DFT results

[DFT (PBE)] Sb2TaMoO8 (I-4, tetragonal) (remark: doubtful: the average over energy may be far from the value at the Fermi level itself, and can even change the other way): electron spin polarization in an energy window around EF = 55.77 %
[optB88-vdW] Mg2LaNi9 (R-3m), +0.5% biaxial strain in the (0001) plane (remark: doubtful): electron spin polarization in an energy window around EF = -17.28 %
[DFT (PBEsol)] Pt2FeMn (P4/mmm, tetragonal) (remark: not the ground state): electron spin polarization in an energy window around EF = -18.69 %, largest atomic spin magnetic moment = 3.213 μB
[DFT (PBEsol)] Li3Fe3PdO8 (R-3m): electron spin polarization in an energy window around EF = -6.50 %, largest atomic spin magnetic moment = 3.756 μB
[DFT (PBEsol)] CoFeLu2C2 (Pmmm, orthorhombic): electron spin polarization in an energy window around EF = -22.66 %, largest atomic spin magnetic moment = 1.075 μB
[DFT (PBE)] NbRuBa2O6 (P4/mmm, tetragonal), ε_biax = +0.8% in the (110) plane (remark: doubtful): electron spin polarization in an energy window around EF = -38.77 %, largest atomic spin magnetic moment = 0.929 μB
[DFT (PBE)] MnCoP (P-62m) (remark: doubtful): electron spin polarization in an energy window around EF = -50.53 %
[SCAN] C15b Ni5Hf, uniaxial strain ε = +3% along [110] (remark: doubtful): electron spin polarization in an energy window around EF = -48.53 %, largest atomic spin magnetic moment = 0.838 μB
[WC] CoRu (R-3m) (remark: not the ground state; doubtful): electron spin polarization in an energy window around EF = 3.12 %, largest atomic spin magnetic moment = 0.620 μB
[DFT (PBEsol)] RuTiBa2O6 (P4/mmm, tetragonal) (remark: doubtful): electron spin polarization in an energy window around EF = 20.26 %, largest atomic spin magnetic moment = 0.280 μB
[revPBE] Ti2TaBa3O9 (P4/mmm, tetragonal) (remark: doubtful): electron spin polarization in an energy window around EF = 15.00 %
[DFT (PBE)] Sn6Mn3Fe3Sc (P6mm, hexagonal), ε_biax = +0.75% in the (0001) plane: electron spin polarization in an energy window around EF = -26.89 %, largest atomic spin magnetic moment = 2.534 μB, energy difference ΔE with respect to the unstrained lattice = 1.017 meV/atom, mean in-plane stress σ∥ (positive = tensile) = 1.699 GPa